{"formula": "BaCa8Pd", "sg": "P-31m, trigonal", "xc": "r2SCAN, for the best-conducting or the mean polarisation", "lowest plasmon resonance energy (max-conductivity or avg. polarization) [eV]": 4.15}
{"formula": "Na4RuSi", "sg": "P4/nmm, tetragonal", "xc": "r2SCAN, for the best-conducting or the mean polarisation", "remark": "above a zero of ε1 at 3.92 eV that is too damped to count", "lowest plasmon resonance energy (max-conductivity or avg. polarization) [eV]": 6.70}
{"formula": "Sc4HfTiN6", "sg": "C2/m", "xc": "r2SCAN, for the best-conducting or the mean polarisation", "remark": "above a zero of ε1 at 1.93 eV that is too damped to count", "lowest plasmon resonance energy (max-conductivity or avg. polarization) [eV]": 14.16}
{"formula": "Y2Te7", "sg": "Cmcm, orthorhombic", "xc": "r2SCAN, for the best-conducting or the mean polarisation", "remark": "above a zero of ε1 at 2.65 eV that is too damped to count", "lowest plasmon resonance energy (max-conductivity or avg. polarization) [eV]": 16.52}